DFT results

We ran SCAN on Pb substituting for Al in TaIrAl2 [P4/mmm] (1 in 16) and found that its N(E) within ~0.4 eV of E_F is 0.260 states/eV per atom.

We ran GAM on Ta₃Nb₂ [I4/mmm, No. 139] and found that its N(E) within ~0.4 eV of E_F is 1.377 states/eV per atom.

When a neutral Nb vacancy (site 2 of 4) in Nb4W3 [P1] (35-atom cell) is calculated with r2SCAN meta-GGA, the N(E) within ~0.4 eV of E_F is 0.802 states/eV per atom.

We ran DFT (PBEsol) on Si substituting for Al in TiMo6Al [Pm-3] (1 in 4) and found that its N(E) within ~0.4 eV of E_F is 0.688 states/eV per atom.